DFT (PBEsol) predicts that MgYAu2 (P4/mmm) has an elastic constant C33 of 133.1 GPa, an elastic constant C44 of 38.11 GPa, a Poisson's ratio (Hill average) of 0.330, a longitudinal speed of sound in a polycrystal of 3.568 km/s, a transverse speed of sound in a polycrystal of 1.796 km/s and an elastic Debye temperature of 221.1 K.

DFT (r2SCAN) predicts that the Ge_In defect (next to 1 As and 3 Sb) in In3AlAs2Sb2 (R3m) (1 of 12 replaced) (remark: doubtful) has a substitution energy of 1.00 eV.

MS2 gives Nb4Co3IrPb4 (P-43m) a formation energy of -0.03 eV per atom.

DFT (PBEsol) gives the neutral V_Mg defect (next to 6 Al, 1 Ba and 7 Mg) in BaMg7Al5 (Cm) (26 atoms per supercell, pure elements as reference) a formation energy of 1.07 eV.

r²SCAN+rVV10 gives the neutral V_Co defect in Nb4CoAs (P4/mcc) (24-site supercell) a density of states within about 0.4 eV of the Fermi level of 0.800 states/eV per atom.

HSEsol gives EuMgBi2 (Fmmm) a density of states within about 0.4 eV of the Fermi level of 0.258 states/eV per atom, a spin polarisation near the Fermi level of 23.74 % and a largest spin moment on one atom of 6.984 μB.

DFT (r2SCAN) gives Ba2NiZn (R3m) a computed band gap of 0.00 eV.

r²SCAN+SOC gives a neutral Se interstitial in Zn5S2SeTe2 (Cm) (30-atom cell, from the pure elements) (remark: doubtful: it includes the strain energy of another functional's geometry) a formation energy of 1.84 eV.

AM05 predicts that the Se_Te defect in Hf6NiTe2 (P31m) (1 of 6 replaced) (remark: doubtful: it includes the strain energy of another functional's geometry) has a substitution energy of -0.56 eV.

WC predicts that the Au_Ti defect in LiNbO3-type MgTiO3 (R3c) (1 of 8 replaced) has a net spin moment of the cell of 1 μB and a largest spin moment on one atom of 0.350 μB.

DFT (r2SCAN) gives WMo2CrC4 (Pmm2) a density of states within about 0.4 eV of the Fermi level of 0.233 states/eV per atom.

DFT (PBEsol) gives the Mn_Cr defect in HfWCr4 (F-43m) (1 of 16 replaced) a density of states within about 0.4 eV of the Fermi level of 1.130 states/eV per atom.